With r2SCAN, we obtain for Ti3Pt3GeSi2 (P-62m) (+1% biaxial strain in the (0001) plane) a strain normal to the (0001) plane of -1.037 %.